Q: What does PBE give for SnSiO$_{4}$ [Cmmm] (+3% [010]/[100] shear strain)?
A: The hole effective mass m$_{h}$* harmonically averaged over directions is 1.559 m₀.

Task: estimate the PBEsol result for Cd$_{3}$ZnTe$_{2}$Se$_{2}$ [Pm] (-1.5% (001) biaxial strain).
Answer: hole effective mass m$_{h}$* harmonically averaged over directions 0.159 m₀, elastic strain energy 3.246 meV atom⁻¹ and avg. in-plane stress (+ = tension) -1.115 GPa

Q: What does LDA give for YScGaN$_{3}$ [Imm2] (pressurized to 15 GPa)?
A: The hole effective mass m$_{h}$* harmonically averaged over directions is 0.468 m₀.

Task: estimate the PBEsol result for ScIn3O6 [Cm] (remark: doubtful: two programs disagree under PBEsol).
Answer: hole effective mass m$_{h}$* harmonically averaged over directions 1.893 m₀